First-principles data

surface reaction WOCl4(ads) + H(ads) → WOCl3(ads) + HCl(ads) on W(110) by RPBE//rev-vdW-DF2 (remark: the barrier may be far too high, as the path may not begin at the reactant's lowest pose; only an estimate, as no saddle converged) → activation barrier from the separately adsorbed reactants 2.01 eV
θ-Al2O3 (#12), vacancy-assisted diffusion of substitutional Ga on Al sites, path: the lowest for long-range travel along one line, charge -3 by GGA-PBEsol (remark: not checked against measurements) → migration barrier 2.48 eV
rutile TiO2/SiO2 (100) superlattice, 1 + 3 cation planes per period, cell relaxed to zero stress, P2/m by r2SCAN+rVV10 (remark: not checked against measurements) → effective coordination number of Si 6, largest displacement of Si from its ideal site 0.11 Å, largest displacement of O from its ideal site 0.15 Å
gas-phase dissociative electron attachment e⁻ + C6F12O → i-C3F7 + CF3CF2CO⁻, parent molecule: perfluoro(2-methyl-3-pentanone) by PBE0-D3(BJ)//ωB97X-D3(BJ) (remark: not checked against measurements) → thermochemical threshold energy at 0 K 1.46 eV